{"formula": "neutral 180° domain wall in monolayer GeS of the SnS type", "case": "at +4% strain along the armchair axis with the other axis held, started between two rows, two walls per 6 cells", "xc": "DFT (LDA)", "remark": "not checked against measurements; the wall may be at a saddle, and functionals differ widely", "domain-wall energy per unit length (negative when stripes are favoured) [meV/Å]": 87.33, "ratio of the peak polar displacement between domain walls to that of the monodomain layer": 0.97}
{"formula": "uncharged 180° domain wall in an NbOI2-type monolayer of NbOClI (Cl above, I below)", "case": "started within a pair of chains, two walls per 4 cells", "xc": "r2SCAN+rVV10", "remark": "not checked against measurements; the wall may be at a saddle, and functionals differ widely", "domain-wall energy per unit length (negative when stripes are favoured) [meV/Å]": 0.36, "wDW from the steepest inter-row gradient [Å]": 3.1, "ratio of the peak polar displacement between domain walls to that of the monodomain layer": 1}